Calculated properties

4H-silicon carbide, phosphorus interstitial defect, 4H, q = +3, n_def = 1×10²⁰ cm⁻³, T = 300 K, RTA without phonon-carrier scattering | PBEsol (partly with r2SCAN force constants) + T-matrix and Boltzmann transport (remark: the same calculation in r2SCAN missed its lab check on dopants that give free carriers; the defect's scattering is probably a little low; from a small supercell, whose images affect the defect strongly; the force constants are rough) | phonon frequency (below which 50% of the heat is carried): 3.4 THz | phonon mean free path (below which 50% of the heat is carried): 1100 nm